Q: What does PBEsol on HSE06 geometries give for a complex of a substitutional B impurity at the Si site and a substitutional P impurity at the Si site in hafnon (HfSiO$_4$) (charge +1, spin 1/2, about Cs symmetry, nucleus: Si with 4 O at 1.62 to 1.63 Å, 3.22 Å from the atom with the most spin) (remark: the isotropic part lacks core polarization)?
A: The isotropic ²⁹Si hyperfine coupling a is 1.74 MHz and the axial ²⁹Si hyperfine coupling b (A∥ = a + 2b) is -0.26 MHz.

Task: estimate the DD-PBE0 on HSE06 geometries result for a complex of a substitutional Au dopant and a substitutional Bi dopant in diamond cubic Si (Fd-3m, no. 227) (charge -1, spin 1/2, about C1 symmetry, nucleus: Si with 4 Si at 2.36 to 2.37 Å, 3.81 Å from the atom with the most spin, mean of 2 alike) (remark: the isotropic part lacks core polarization).
Answer: isotropic ²⁹Si hyperfine coupling a -24.9 MHz and axial ²⁹Si hyperfine coupling b (A∥ = a + 2b) -3.79 MHz

Task: estimate the PBEsol on HSE06 geometries result for a complex of a C antisite on the Si site and a Si vacancy in β-SiC (3C polytype, charge -1, spin 3/2, about Cs symmetry, nucleus: Si with 4 C at 1.83 to 1.94 Å, 3.51 Å from the atom with the most spin, mean of 2 alike) (remark: the isotropic part lacks core polarization).
Answer: isotropic ²⁹Si hyperfine coupling a 6.25 MHz and axial ²⁹Si hyperfine coupling b (A∥ = a + 2b) -0.22 MHz

Q: What does HSE06 give for a complex of a substitutional Ga impurity at the Si site and a substitutional Mg impurity at the Si site in alpha-quartz SiO$_2$ (charge 0, spin 1/2, about C1 symmetry, nucleus: Si with 4 O at 1.56 to 1.64 Å, 3.96 Å from the atom with the most spin) (remark: the isotropic part lacks core polarization)?
A: The isotropic ²⁹Si hyperfine coupling a is -0.17 MHz and the axial ²⁹Si hyperfine coupling b (A∥ = a + 2b) is -0.25 MHz.